formula, space group, case, functional, remark, result
"MoH2_ads + H_ads → MoH_ads + H2_ads on Mo2N(001) (β phase, Mo/N-terminated)", -, -, rev-vdW-DF2, this method puts whole depositions too far uphill, reaction energy (each species adsorbed separately) 0.85 eV
vacant O site in amorphous In–Zn oxide (In:Zn = 5:1), -, 174-atom sample no. 3, HSE06 (relaxed in HSE06), a learned potential made the glass; not checked against measurements; corrected for the glass's own relaxation, long-range migration barrier from the deepest site (charge +2) 1.42 eV
clean (001) face of TiSi2 in the C54 structure, -, "surface Si atom (bonded to 2 Si and 4 Ti, and to Si of the adsorbate; 0.2 Å below the adsorbate-free surface's top heavy atom) beside intact adsorbed trisilylamine, coverage 0.64 per nm²", r²SCAN ΔSCF on r²SCAN+rVV10 geometries, "its lab check passed, but had no case like this; the thin slab distorts; the surface is metastable, as it has a lower form; at best metastable, as a reacted form is lower; a bond of the surface opens", "core-level Si 2p3/2 binding energy (from the Fermi level, calibrated to one measured line) 98.94 eV; core-level Si 2p3/2 binding-energy shift (relative to the substrate's own line) -0.03 eV; initial-state part of the Si 2p3/2 shift (relative to the substrate's own line) 0.09 eV; final-state (screening) part of the Si 2p3/2 shift (relative to the substrate's own line) -0.12 eV"
cobalt disilicide, Fm-3m, interstitial Ar atom, r²SCAN + defect scattering theory, not checked against measurements; a host atom left its site as it relaxed; may depend on the cell's size, residual resistivity in the dilute limit 21.7 μΩ cm per at.%
gaseous SiHClBr2, -, name: dibromochlorosilane, B2GP-PLYP-D3(BJ)//ωB97X-D3(BJ), -, vertical ionization energy 10.85 eV; adiabatic ionization energy 10.36 eV
"hydroxylated (101) surface of α-cristobalite SiO2, 4.9 OH nm⁻², all single silanols", -, "reaction O-H* + SiH2I2 → O-SiH2I* + HI (first ligand exchange), 1.63 nm² cell", ωB97M-V//r²SCAN+rVV10 with a CCSD(T) cluster correction, not checked against measurements, "adsorption energy before reaction (negative if bound) -0.54 eV; reaction energy (from the separated reactants to the separated products) -0.47 eV; reaction energy (from the separated reactants to the adsorbed products, before desorption) -0.74 eV; desorption energy of the gaseous product 0.27 eV"
a-Ga-Zn-O (cation ratio Ga:Zn = 1:2), -, "H atom (neighbours Ga at 1.69 Å (which has 3 O), Zn at 1.71 Å (3 O); nearest O at 2.73 and 2.81 Å) at an O vacancy holding one H (charge 0; as H on metal; the missing O was bonded to 2 Ga and 1 Zn; nearest metals Zn at 1.6 Å, Ga at 1.8 Å, Zn at 3.0 Å, Ga at 3.0 Å and Zn at 3.4 Å)", LAK on r²SCAN geometries, a learned potential made the glass; this form is never the stable one in HSE06, net s spin on the atom (in its PAW sphere) 0.000 electrons
a-TiO2 with an OH site density of 4.1 sites/nm², -, "MoCl5 adsorbed on a full inhibitor layer of acetic acid (bound by AcOH + OH* → C2H3O2* + H2O; 4.1 per nm²), 1.46 nm² cell", optB88-vdW//r²SCAN+rVV10, not checked against measurements; one patch of a glass that a learned potential made, molecular adsorption energy (negative if bound) -1.11 eV
InGaZnO4 (amorphous), -, "O atom (bonded to 2 In and 1 Ga; 3.34 Å from the defect) at an O vacancy holding one H (charge -1; as H on metal; the missing O was bonded to 3 In and 1 Ga; nearest metals Ga at 2.0 Å, Ga at 2.2 Å, In at 2.3 Å, In at 2.3 Å and In at 2.9 Å)", HSE06 on r²SCAN geometries, "such values missed their lab check; a learned potential made the glass; metals trap two of the electrons, and in HSE06 such forms are almost never as stable as charge +1; includes a lasting rearrangement of the glass", quadrupole coupling C_Q of ¹⁷O 4.32 MHz
perovskite SrTiO3 with 1 La for Sr and 1 Al for Ti in 4 formula units, -, "lowest arrangement found, (001) film at -2% biaxial strain, space group P2, pseudocubic axes a ≤ b", PBEsol, not checked against measurements; for one orientation of the dopants, lattice constant a 3.783 Å; lattice constant b 3.783 Å; lattice constant c 3.939 Å; volume per formula unit 56.35 Å³; mean bond angle at the anions that join octahedra 169.9 degrees
4H-carborundum, -, "Mg substituting for C, 4H polytype, quasi-cubic (k) C site, charge +4, Mg relaxed off the site, like an interstitial beside a vacancy", r2SCAN, -, displacement of Mg from the lattice site 1.01 Å
CO2 on the Al-terminated (110) surface of Al3Ti, -, -, optB88-vdW//rev-vdW-DF2, the same calculation in rev-vdW-DF2 missed its lab check on binding energies, harmonic free energy of adsorption at 10 Pa (200 °C) 0.27 eV; harmonic free energy of adsorption at 10 Pa (300 °C) 0.51 eV; harmonic free energy of adsorption at 10 Pa (400 °C) 0.76 eV
otherwise H-covered Si(001)-2×1, -, "reaction SiCl2(g) → SiCl2* (addition to dangling bonds; the Si atom bridges the two sites) at the two atoms of one dimer (bare Ge and bare Ge), 2.36 nm² cell", r²SCAN+rVV10, one of the step's bonds has already formed, zero-point correction to the adsorption energy before reaction 0.04 eV
bare m-HfO2(-111) surface, -, "one impact of a neutral 50 eV Ne atom, incident along the normal, aimed at a point 0.1 Å from the highest Hf atom, on a line that passes 1.69 Å from O at the top and 0.10 Å from Hf 0.9 Å below the top, slab at 0 K, at the moment of the greatest force on the projectile", RPBE on r²SCAN geometries, "not checked against measurements; the pseudopotentials make the closest collision's repulsion too high; one trajectory, not a mean", potential energy (relative to the slab at rest and the projectile far away) 45.98 eV
wurtzite GaN in which Mg replaces 4.17% of the cations and O replaces 4.17% of the anions, -, "stress-free, one quasi-random Ga46Mg2N46O2 cell", r²SCAN+rVV10, this method missed its lab check, optical permittivity perpendicular to c 5.29; optical permittivity along c 5.44
lone Li adatom on suspended monolayer graphene with a Stone-Wales defect, -, -, rev-vdW-DF2 on r²SCAN+rVV10 geometries, the same calculation in r2SCAN+rVV10 missed its lab check, "binding energy (at its deepest site, against the free atom, positive if bound) 1.69 eV; energy relative to the free atom (at the transition state for passing through) 1.60 eV; energy relative to an adatom on the pristine sheet (at its deepest site) -0.38 eV; energy relative to an adatom on the pristine sheet (at the transition state for passing through) 2.91 eV"
reaction Si2H6* → 2 SiH3* on Si-terminated tetragonal MoSi2(112) precovered with 16.9 Si per nm², -, 1.24 nm² cell, harmonic transition-state theory on optB88-vdW//rev-vdW-DF2, the same calculation in rev-vdW-DF2 missed its lab check on clean surfaces' barriers; the layer has a lower arrangement that the search missed; the surface itself rearranges; counts from the reactant's rearranged layer, log10 of the reaction probability per collision from the gas (300 °C) -6.6
amorphous Si3N4 with 4.3 NH2 and 4.3 NH per nm², -, "surface N atom (bonded to 2 H and Si, and to In of the adsorbate; donating an H bond to N; 0.1 Å above the adsorbate-free surface's top heavy atom) beside reacted InMe3 (split into C2H6In (on N) and CH3 (on Si)), coverage 0.86 per nm²", r²SCAN+rVV10, "one small patch, and a learned potential made the glass; the surface is metastable, as it has a lower form; other products may be lower", bond length N-H 1.02 Å; bond length N-Si 1.78 Å; bond length N-In (to the adsorbate) 2.37 Å; hydrogen-bond length from H to its acceptor (donated to N) 2.36 Å
single Mo adatom on Ta(110) with Cr in a quarter of its top layer, -, -, RPBE, the same calculation in r2SCAN+rVV10 missed its lab check on metal adatoms; the added element's arrangement is assumed, adsorption energy from the free atom (negative if bound) -5.129 eV
C2H6/HfN(100) with mixed Hf/N termination, -, -, rev-vdW-DF2, this method missed its lab check; the program warned about an electronic state, adsorption energy (negative if bound) -0.30 eV; formation energy (against CH4(g) and H2(g)) 0.41 eV
a-InGaZnO (In:Ga:Zn = 1:1:2), -, "In atom (neighbours O at 2.12, 2.15, 2.17, 2.22, 2.39 and 2.54 Å; nearest metal Zn at 2.87 Å; 4.62 Å from the defect) at an O vacancy (charge +1; the missing O was bonded to 1 In and 2 Zn; nearest metals Zn at 2.0 Å, Zn at 2.3 Å, In at 2.3 Å, Ga at 3.3 Å and Ga at 3.5 Å)", r2SCAN, not checked against measurements; a learned potential made the glass; it may ionize in a larger cell; this method's Ga and In couplings were 30 to 70% too small in two measured radicals; the isotropic part lacks core polarization; this form is never the stable one in HSE06, isotropic ¹¹⁵In hyperfine coupling 223 MHz; principal ¹¹⁵In hyperfine value (smallest in size) 221 MHz; principal ¹¹⁵In hyperfine value (middle in size) 222 MHz; principal ¹¹⁵In hyperfine value (largest in size) 226 MHz
"hydrogenated amorphous silicon nitride (a-SiN:H, 20 at.% H, Si44N62H26 supercell)", -, "reaction Si-N + H2 → Si-H + H-N of one molecule with one Si-N bond, at one 1.71 Å bond picked as typical, with the attacked Si bonded to 4 N, and the leaving N to 3 Si at angles of 111° and 131° to the bond, with the molecule beside it, before it reacts", r²SCAN+rVV10, the glass is a bond-switching model, Bader charge of the attacked Si 3.09 e; Bader charge of the leaving N -2.32 e; Bader charge of the molecule's attacking H 0.01 e; Bader charge of the transferred H -0.04 e
elementary step MoO2Cl2* → MoO2Cl* + Cl* on O-covered Mo(321) with 10.8 preadsorbed O atoms per nm², -, 1.11 nm² cell, optB88-vdW//rev-vdW-DF2, "the same calculation in rev-vdW-DF2 missed its lab check on clean surfaces' barriers; the layer rearranges into a higher form than its reference, and a lower one may exist; further bonds break past the saddle", energy of the transition state relative to the gas-phase reactant -2.44 eV
wurtzite-structure ZnO (10-10) facet taken from the bare state to a surface loading of 6.0 H atoms per nm², -, 1.34 nm² cell, HSE06//r²SCAN+rVV10, -, highest occupied level of the slab's upper half (relative to vacuum) -3.95 eV; lowest unoccupied level of the slab's upper half (relative to vacuum) -3.74 eV
pair of neutral Ar and Sb atoms in vacuum, -, "lowest electronic state found, the interaction energy over the bare nuclei's repulsion", scalar-relativistic r²SCAN, not checked against measurements, screening function (1.2 Å apart) 0.00702; screening function (1.3 Å apart) 0.00526; screening function (1.4 Å apart) 0.00390; screening function (1.5 Å apart) 0.00288; screening function (1.6 Å apart) 0.00213; screening function (1.8 Å apart) 0.00118
the second intermediate in the aqueous cleavage of the Sn-O bond of Sn(OH)3-OSn(OH)3 (a cluster model of SnO2) by HF2⁻ with NH4⁺, -, "3 further explicit waters, etchant at 1 mol/L, its parts already together, a path on which the metal first binds the new group; at this point: with the bond whole and a new group other than water on the metal", B3LYP-D4/C-PCM, -, Sn-O distance (bond to the leaving group) 2.119 Å
the reaction AlH2I* → AlHI* + H* on Cu(111), -, -, harmonic transition-state theory on RPBE//rev-vdW-DF2, an adsorbate has partly split, "log10 of the backward rate constant in s⁻¹ (300 °C, per site at unit coverages) 11.6"
CH3NH2(ads) → CH3NH(ads) + H(ads) on the Ni(111) surface, -, -, RPBE//rev-vdW-DF2, not checked against measurements, reaction energy (each species adsorbed separately) 0.25 eV
Ru(EtCp)2 adsorbed on bare AlN(10-10), -, "coverage 0.59 per nm², intact", r²SCAN+rVV10, "partly dissociated, with a bond stretched by over 18%", deformation energy of the surface 1.31 eV; deformation energy of the adsorbate 3.86 eV; interaction energy of the deformed adsorbate and surface -6.74 eV; nonlocal dispersion term of the adsorption energy -0.82 eV
"a 6-atom Pt cluster on a free monolayer of MoS2, with one top S in 16 missing", -, "lowest form found, unreacted with the surface", HSE06+D3(BJ)//r²SCAN+rVV10, the same calculation in r2SCAN+rVV10 missed its lab check; each separated part has a vacancy of its own, binding energy per atom against isolated adatoms (positive if bound) -1.36 eV; energy to split into adsorbed clusters of 4 and 2 atoms 0.20 eV
substitutional Al on an Ga site with added H near the amorphous Al2O3/amorphous InGa3Zn2O8 interface, -, 2.1 Å into the amorphous InGa3Zn2O8 from interface 1, r2SCAN, one site in one model; not checked against measurements, binding energy (positive if bound) relative to interstitial H 5.5 Å into the amorphous InGa3Zn2O8 (Fermi level at the VBM of amorphous InGa3Zn2O8) -0.10 eV; binding energy (positive if bound) relative to interstitial H 5.5 Å into the amorphous InGa3Zn2O8 (Fermi level at mid-gap of amorphous InGa3Zn2O8) -0.10 eV; binding energy (positive if bound) relative to interstitial H 5.5 Å into the amorphous InGa3Zn2O8 (Fermi level at the CBM of amorphous InGa3Zn2O8) -0.10 eV
"slab model of the orthorhombic Pca21 ZrO2 (001) surface (free-standing, 6 cation layers)", -, "polar axis c, with 2 HF taken up on each face per 27 Å² cell, faces named by its polarization as cut", PBEsol on r²SCAN+rVV10 geometries, not checked against measurements, energy of the crystal that it was cut from relative to the bulk monoclinic (P21/c) phase 52.3 meV per cation